{"formula": "reaction Rh(Cp)* → Rh* + (Cp)* on Rh(100)", "xc": "rev-vdW-DF2", "transition-state Rh–C bond length for the bond being broken [Å]": 3.10, "modulus of the imaginary harmonic frequency of the transition structure on a rigid slab [cm-1]": 85, "Bader charge on the adsorbate in the transition state (net) [e]": -0.27, "ZPE difference between transition state and initial state [eV]": -0.10}